First-principles data

amorphous La2O3–HfO2–MgO (63.9 mol% La2O3, 18 mol% HfO2, 18 mol% MgO) was studied in r²SCAN (remark: a learned potential made the glass), where its total dielectric constant (electronic + ionic) equals 25.1.
Within r2SCAN with HSE06's shift, amorphous ZnO–SnO2–ZrO2 (49 mol% ZnO, 39 mol% SnO2, 12 mol% ZrO2) (remark: a learned potential made the glass) is found to have a real part of the refractive index at 633 nm of 2.051.
amorphous Hf71Y22Al7 oxide was studied in r2SCAN with HSE06's shift (remark: a learned potential made the glass), where its computed optical band gap (Tauc) equals 5.53 eV and its real part of the refractive index at 633 nm equals 2.028.
amorphous In73Sn16Ga11 oxide was studied in r2SCAN+rVV10 (remark: a learned potential made the glass), where its density (d) equals 6.768 g/cc, its tensile modulus equals 118 GPa, its average coordination number of the cations equals 5.66, its average bond length equals 2.127 Å and its per-atom formation energy equals -1.80 eV atom⁻¹.